- LaGdCu$_2$O$_2$Te$_2$ in No. 99: DFT-r2SCAN electron occupation of the 4f subshell per gadolinium atom 7.1, normalized first moment of the occupied Gd 4f projected density of states about the VBM -5.39 eV, electron occupation of the 3d subshell per copper atom 9.9, normalized first moment of the occupied Cu 3d projected density of states about the VBM -2.49 eV, electron occupation of the 2p subshell per oxygen atom 4.8, normalized first moment of the occupied O 2p projected density of states about the VBM -4.32 eV